Compound; Symmetry; System; Method; Remark; Result
AlMoB; C2/c; lead substituting for aluminum (Pb_{Al}), 1 in 10; r²SCAN; -; density of states within about 0.4 eV of the Fermi level 0.233 states/eV per atom
Ni7PdGe4Si4; Pm; neutral antisite palladium on the germanium sublattice (Pd_{Ge}) (next to 6 Ni and 2 Si), 32-atom cell; r²SCAN; -; density of states within about 0.4 eV of the Fermi level 0.303 states/eV per atom
TiGeSi; Fdd2; zirconium substituting for titanium (Zr_{Ti}), 12.5% Zr; r²SCAN+D3(BJ); -; density of states within about 0.4 eV of the Fermi level 0.327 states/eV per atom
Al2BaP2; P63/mmc; -; PBE; -; density of states within about 0.4 eV of the Fermi level 0.101 states/eV per atom
BaPtSb; P-6m2; -; rSCAN; doubtful; density of states within about 0.4 eV of the Fermi level 0.505 states/eV per atom
AgAl5; C2/m; -; SCAN; -; density of states within about 0.4 eV of the Fermi level 0.342 states/eV per atom
NiCo4Si10; R-3m; tin substituting for silicon (Sn_{Si}) (site 5 of 5), 10% Sn; LDA; -; density of states within about 0.4 eV of the Fermi level 0.305 states/eV per atom
PbSi2Ge3; P1; -; revTPSS; -; density of states within about 0.4 eV of the Fermi level 0.092 states/eV per atom
Sn2Ge3; Cm; antimony substituting for germanium (Sb_{Ge}) (site 5 of 6), 16.7% Sb; PBE+D3; doubtful; density of states within about 0.4 eV of the Fermi level 0.280 states/eV per atom
PtPd3Sr2; R-3m; -; r²SCAN; -; "density of states within about 0.4 eV of the Fermi level 0.435 states/eV per atom; energy of mixing from SrPt2 and SrPd2 in the Fd-3m structure -8.360 meV/atom"
Ru2Th; I41/amd; neutral antisite ruthenium on the thorium sublattice (Ru_{Th}), under +1% of biaxial strain in the (001) plane, 24-atom cell; PBEsol; -; density of states within about 0.4 eV of the Fermi level 1.213 states/eV per atom
Al2Ga; C2/c; neutral antisite aluminum on the gallium sublattice (Al_{Ga}), 36-atom cell; PBEsol; -; density of states within about 0.4 eV of the Fermi level 0.417 states/eV per atom